At the SevenNet-0 (machine-learned potential) level, the (101) surface of Ta2Si (space group I4/mcm) (9.8 Å film) shows a surface energy γ of 2.4 J m-2.
At the DFT (LDA) level, the (110) surface plane of ordered Sc0.5In0.5N (space group P4/mmm, no. 123) (thickness t = 6.8 Å) (remark: doubtful: it includes the strain energy of another functional's geometry) shows a surface energy γ of 1.3 J m-2.
At the DFT (PBE) level, the (010) surface plane of ordered W0.75Mo0.25 (space group Immm, no. 71) (thickness t = 4.5 Å) shows a work function of 4.3 eV.
According to rSCAN, the (110) surface of ZnTe (space group F-43m) (10.9 Å film) (remark: doubtful: it includes the strain energy of another functional's geometry) has a surface energy γ of 0.3 J m-2. Experimentally, the (110) surface of ZnTe (F-43m) has a surface energy of 0.56 J/m² ((110) face, fracture energy, fracture experiments).
At the MACE-MPA-0 (machine-learned potential) level, ordered Ge0.7Si0.3 (space group R3m, no. 160) shows a Hill-averaged shear modulus GH of 44.86 GPa, a Young's modulus (Voigt–Reuss–Hill average) of 112.8 GPa, a C11 of 145.1 GPa, a C12 of 48.08 GPa, a C13 of 38.06 GPa and a C33 of 156.5 GPa.
At the HSE06@PBE level, the (11-20) surface plane of BeZn2S3 (space group P3m1, no. 156) (thickness t = 5.5 Å) shows an ionization potential of 7.0 eV.
At the DFT (r2SCAN) level, the (11-20) surface of IrCuAl4 (space group R-3m) (8.3 Å film) shows a work function of 4.5 eV.
According to DFT (PBE), Fe3Al (space group Fm-3m) has a unit cell dimension a of 5.740 angstrom. Measurements on it find a = 5.79 Å (cF16).
According to vdW-DF-C09, the (001) surface plane of rutile HfO2 (thickness t = 4.8 Å) has an electron affinity of 1.9 eV. In the lab, HfO2 (phase not stated) shows an electron affinity of 2.5 eV.
According to DFT (r2SCAN), the Ti(Sc) defect (site 3 of 3) in Sc5GaN6 (space group P-3m1, no. 164) (1/20 substitution) (remark: doubtful) has a substitution energy E_sub of 0.3 eV.
At the DFT (PBE) level, the Ge(P) defect in Al3PAs2 (space group Imm2, no. 44) (1/5 substitution) shows a calculated largest eigenvalue gap in the neighborhood of the Fermi level of 1.235 eV and a calculated gap between the highest occupied and lowest unoccupied levels of 0.000 eV.
At the HSE03 level, Ni substituting for In in InAg3O2 (space group R-3m) (1 in 4) shows a total magnetic moment per cell of 1.003 μB and a highest spin moment of any atom of 1.032 μB.